First-principles data

Compound  Case  Method  Remark  Core-level O 1s binding-energy shift (relative to its element's mean in the defect-free film) [eV]
amorphous InGaZnO4 (cooled at 3 K/ps)  O atom (neighbours In at 2.19 Å (which has 4 O), In at 2.20 Å (5 O), In at 2.22 Å (5 O), In at 2.30 Å (6 O); 2.65 Å from the defect) at an O vacancy holding one H (charge +1; as H on metal; the missing O was bonded to 2 In and 1 Zn; nearest metals Zn at 1.8 Å, In at 2.1 Å, In at 2.1 Å, Ga at 3.3 Å and Zn at 3.5 Å)  HSE06 ΔSCF on r2SCAN geometries  not checked against measurements; a learned potential made the glass; without the cell's charged background, about 0.2 eV higher per unit of positive charge  0.12